Crystal & Case & Functional & Remark & Doping-induced change in the vacuum level difference (positive polar surface minus negative polar surface) [eV] \\
\hline
freestanding (001)-oriented Hf₀.₅Zr₀.₅O₂ thin film 6 cation layers thick, cut from the ferroelectric orthorhombic Pca2_1 phase & P ∥ c, Hf/Zr layer-ordered, 1×2 supercell, passivated by 2 OH⁻ on the +P face and 2 H⁺ on the −P face, 2 Nd_Hf + 1 V_O per 53 Å², dopants in the top cation layer of the +P face & r2SCAN on r2SCAN+rVV10 geometries & not checked against measurements; includes a lasting rearrangement of the host; sensitive to the arrangement of H & -0.35 \\